Calculations on the Fe-Co-Ni compound FeCo3Ni3 (I4mm, No. 107) with EAM (force field) (remark: without LO-TO splitting) yield a highest-frequency Γ mode without LO–TO splitting of 307 cm⁻¹. With DFT (PBEsol), we obtain for UCd2O5 (uranium cadmium oxide) (C2/c, No. 15) (remark: without LO-TO splitting) a highest-frequency Γ mode without LO–TO splitting of 705 cm⁻¹. With DFT (PBEsol), we obtain for cubic LaAlO3 (Pm-3m) (remark: without LO-TO splitting) a highest-frequency Γ mode without LO–TO splitting of 680 cm⁻¹. Calculations on HgBe3S3Te (R3m, No. 160) with PET-OMat-S (machine-learned potential) (remark: without LO-TO splitting) yield a highest-frequency Γ mode without LO–TO splitting of 583 cm⁻¹.